DFT results

According to DFT-r2SCAN, the (010) surface of Ca2Mg5Si8O22F2 (C2/m) (ending in half a plane of O over Ca, from the bulk band edges) has an electron affinity of 1.79 eV.

At the r2SCAN+rVV10 level, VO3 (C2/m) shows an energy above hull of 48 meV/atom, a cohesive energy of 5.52 eV/atom and a density of 3.02 g/cm³.

According to DFT-HSE06, the nitrogen-chlorine pair (N<sub>O</sub>–Cl<sub>O</sub>) in α-alumina (remark: Cl_O–N_O(+4) may not be converged; the host may rearrange around Cl_O–N_O(+4)) has a metastable transition level above valence band (+4/+3) of 0.86 eV and a metastable transition level below conduction band (+4/+3) of 7.24 eV.

At the r2SCAN+rVV10 level, monoclinic Ta<sub>2</sub>PtSe<sub>7</sub> (C2/m) shows an exfoliation energy of 22.4 meV/Å², an exfoliation energy of 75 meV/atom, a layer work function of 5.24 eV, a layer thickness between outermost nuclei of 5.89 Å and a layer spacing in the crystal of 6.71 Å.

According to DFT-r2SCAN, a (100)-oriented surface of tetragonal TaNb<sub>2</sub>Mn<sub>3</sub> (P4/mmm) (top layer half a layer of Mn, then TaNb<sub>2</sub>) has an outer atoms move out from slab middle (Mn) of -0.28 Å.

At the r2SCAN+rVV10 level, monoclinic Ni<sub>2</sub>MnTe<sub>3</sub> (P2<sub>1</sub>/m) shows an exfoliation energy of 26.0 meV/Å², an exfoliation energy of 87 meV/atom, a layer states at Fermi level of 0.72 per eV per atom, a layer work function of 4.77 eV and a layer net moment of 2.04 μB per formula unit.

At the r2SCAN with HSE06 band edges level, an aluminum atom occupying a zinc lattice site (Al<sub>Zn</sub>) in orthorhombic BaZn<sub>2</sub>O<sub>3</sub> (Immm) (in the growth limit that most favours this defect) shows a formation energy with Fermi level at valence band top (charge +1) of -1.83 eV and a formation energy with Fermi level at valence band top (charge 0) of 1.31 eV.

At the r2SCAN+rVV10 with HSE06 band edges level, a bromine atom occupying a selenium lattice site (Br<sub>Se</sub>) in monoclinic BaAsSe<sub>3</sub> (P2<sub>1</sub>/c) (Wyckoff position 4e (0.13, 0.19, 0.95), at the chemical potential limit most favorable to the defect) (remark: further charges may be stable) shows a formation energy with Fermi level at valence band top (charge +1) of 0.08 eV, a formation energy with Fermi level at valence band top (charge 0) of 1.26 eV and a formation energy with Fermi level at valence band top (charge -1) of 2.44 eV.